formula; symmetry; system; method; remark; surface energy σ [J m⁻²]
Nb₂WMo (110) surface; P4/mmm; 6.8 Å film; r²SCAN+rVV10; -; 3.23
Ca₂PbSnO₆ (010) surface; P2₁/c; 5.8 Å film; AM05; doubtful: it includes the strain energy of another functional's geometry; 1.05
Zr₃TiN₄ (100) surface; I4/mmm; 6.7 Å film; PET-OMat-S (machine-learned potential); -; 1.10
SrMgSn (100) surface; Pnma; 4.0 Å film; LDA; doubtful: it includes the strain energy of another functional's geometry; 0.92